Simulation summary

Within rev-vdW-DF2, an ordered monolayer of the carboxylic acid C13H26O2 (R-COOH → RCOO* + H*, R = dodecyl, H* on a surface anion) on TiO2(101) (anatase, clean surface) (1-molecule cell, 2.58 molecules/nm²) (remark: this kind of calculation missed its lab check) is found to have a monolayer thickness (top atom of the uncoated surface to top atom of the molecules, excluding H) of 8.8 Å. Within rev-vdW-DF2 with HSE06 band edges, Mg on Ga's site in ZnInGaO4 in R3m (with the pure elements as reservoirs) (remark: not checked against measurements) is found to have a defect formation energy E^f for a mid-gap Fermi level of -0.35 eV and a thermodynamically stable charge state at EF = E_VBM + Eg/2 of -1 e. hydrogen interstitial defect in amorphous In-Ga-Zn oxide of metal composition In:Ga:Zn = 2:1:3 (162-atom supercell, sample 4) was studied in HISS + transition-state theory with r2SCAN prefactors (remark: a learned potential made the glass; the activation energy is too high, to judge by measurements; the highest saddle's energy is only estimated), where its Ea(D) of the defect (q = +1, 100–400 °C) equals 1.38 eV and its log10 of the Arrhenius prefactor of the diffusivity in cm²/s for charge +1 between 100 and 400 °C equals -0.7. Within HISS, the Y_Al–v_Al center in AlN (net spin moment: 2 μB for charge -1, 1 μB for charge -2, metastable defect configuration for charge -1) (remark: from an extrapolated curve; such barriers missed their lab check, and real ones can be far lower) is found to have a classical thermal barrier for hole capture from the 1D configuration-coordinate model, starting charge state -2 of 1.11 eV.